First-principles data

When Al3V in I4/mmm (0.2 at.% excess V, D022 structure) is calculated with r2SCAN + transition-state theory with r2SCAN vibrations (remark: this method missed its lab check on diffusion in compounds; uses lower magnetic states in which it wasn't relaxed; a lower path may exist), the local Arrhenius slope −k_B ∂ln D/∂(1/T) at 300 °C for net-transport, non-tracer D of V within the basal plane is 2.51 eV, the lg(D_⊥c/(cm²/s)) of V, net-transport non-tracer diffusivity, T = 100 °C is -37.9, the lg(D_⊥c/(cm²/s)) of V, net-transport non-tracer diffusivity, T = 300 °C is -26.1, the lg(D_⊥c/(cm²/s)) of V, net-transport non-tracer diffusivity, T = 400 °C is -22.8, the D_0,⟂c(V), net-transport diffusion coefficient, not tracer is 0.0001 cm²/s and the activation volume for net-transport (non-tracer) diffusion of V in the basal plane is 0.90 atomic volumes. We ran r2SCAN + transition-state theory with r2SCAN vibrations on VSi2 in P6_222, #180 (stoichiometric composition) (remark: this method missed its lab check on diffusion in compounds; leaves out a mechanism that could be faster; a lower path may exist; uses lower magnetic states in which it wasn't relaxed) and found that its local Arrhenius slope −k_B ∂ln D/∂(1/T) at 300 °C for net-transport, non-tracer D of V within the basal plane is 6.85 eV, its lg(D_⊥c/(cm²/s)) of V, net-transport non-tracer diffusivity, T = 100 °C is -91.3, its lg(D_⊥c/(cm²/s)) of V, net-transport non-tracer diffusivity, T = 300 °C is -59.0, its lg(D_⊥c/(cm²/s)) of V, net-transport non-tracer diffusivity, T = 400 °C is -50.1, its D_0,⟂c(V), net-transport diffusion coefficient, not tracer is 20 cm²/s and its activation volume for net-transport (non-tracer) diffusion of V in the basal plane is 1.34 atomic volumes.